First-principles data

Calculations on BiVSbO6 (C2/c) with r2SCAN+U yield a magnitude of the V quadrupole coupling constant of 9.06 MHz, a highest nuclear quadrupole resonance frequency of vanadium of 1.94 MHz, a zz component of the Sb electric-field-gradient tensor in its principal axis system of -8.95 ×10²¹ V/m², a Sb quadrupolar asymmetry parameter ηQ of 0.66, a magnitude of the Sb quadrupole coupling constant of 118 MHz and a highest nuclear quadrupole resonance frequency of antimony of 32.9 MHz.
Calculations on Na2AgPmBr6 (R3) with HSE06 (remark: 4f levels left out) yield a calculated Eg of 4.47 eV.
With HSE06, we obtain for Tl6HgBr8 (R-3) a calculated Eg of 2.63 eV.
With r2SCAN+rVV10, we obtain for C6H4Cl2N2Ni (Pnma) a mean atoms-in-molecules (AIM) charge on Ni of 1.14 e, a mean atoms-in-molecules (AIM) charge on C of 0.36 e, a mean atoms-in-molecules (AIM) charge on N of -1.28 e, a mean atoms-in-molecules (AIM) charge on H of 0.13 e and a mean atoms-in-molecules (AIM) charge on Cl of -0.61 e.
Calculations on Fe3(SO4)4·2H2O (P21/c) with r2SCAN+U yield an average Bader volume of Fe of 8.2 Å^3, an average Bader volume of H of 1.8 Å^3, an average Bader volume of S of 3.4 Å^3 and an average Bader volume of O of 14.7 Å^3.
With r²SCAN, we obtain for Sr2PdPtN2 (Pmmm) (remark: metallic, and in good metals electrons carry most of the heat) a B/G of 2.21, a longitudinal sound velocity vL of 4.66 km/s, a vt of 2.47 km/s, a Debye velocity of 2.76 km/s, a Debye temperature TD of 309 K and a κph,min of 0.76 W/m·K.
With r²SCAN, we obtain for Pd6Cu5Ag (Cmmm) a L* of 82, a CIE a* of 1, a CIE 1976 b* coordinate of 6 and a metric chroma C*ab of 6.
With r²SCAN, we obtain for Sr3La(CN2)2F5 (Cm) an E_form of -2.59 eV atom⁻¹.
Calculations on BiAu3O6 (C2/m) with r²SCAN yield an energy separation between the two highest valence bands of 0.77 eV.
Calculations on Cs2SrCaBr6 (Fm-3m) with r2SCAN+rVV10 yield a number of 5p electrons per cesium atom in filled states of 6.0, an occupied Cs 5p band center relative to the valence band maximum of -6.69 eV, a number of 4p electrons per bromine atom in filled states of 5.8 and an occupied Br 4p band center relative to the valence band maximum of -0.97 eV.
Calculations on Ba3InGa (Cmcm) with r2SCAN+rVV10 yield a volume of 41.6 Å^3/atom.
With r²SCAN, we obtain for Ti2InSb3 (P-4m2) an In–Sb nearest-neighbor distance of 2.81 angstrom and a Ti–Sb nearest-neighbor distance of 2.93 angstrom.
Calculations on MgTiCuZn (F-43m) with r²SCAN (remark: metallic, and in good metals electrons carry most of the heat) yield a κel at 300 K from the Wiedemann–Franz relation of 40 W/m·K, a B/G of 1.81, a longitudinal sound velocity vL of 5.67 km/s, a vt of 3.20 km/s, a Debye velocity of 3.56 km/s, a Debye temperature TD of 429 K and a κph,min of 1.1 W/m·K.
Calculations on USbSe (P4/nmm) with r2SCAN+rVV10 yield a ρλ figure of merit along the worst transport axis of 201 ×10⁻¹⁶ Ω m² and a current spin polarization of -71 %.
Calculations on V3Rh (Cmcm) with r²SCAN yield a shortest V–V bond length of 2.53 angstrom and a V–Rh nearest-neighbor distance of 2.59 angstrom.
With r2SCAN+U, we obtain for Tl2PuO2Cl4 (C2/m) a number of 6s electrons per thallium atom in filled states of 1.9, an occupied Tl 6s band center relative to the valence band maximum of -2.69 eV, a number of 6p electrons per thallium atom in filled states of 0.5, an occupied Tl 6p band center relative to the valence band maximum of -1.93 eV, a number of 6d electrons per plutonium atom in filled states of 1.7 and an occupied Pu 6d band center relative to the valence band maximum of -3.55 eV.